Calculated properties

When Cp2Ru on a clean Ir(111) surface (molecularly adsorbed at 0.98 per nm²) is calculated with rev-vdW-DF2 (remark: partly dissociated, with a bond stretched by over 18%; at best metastable, as a reacted form is lower in r2SCAN+rVV10), the minimum Ru-Ir distance between adsorbate Ru and surface Ir is 2.62 angstrom.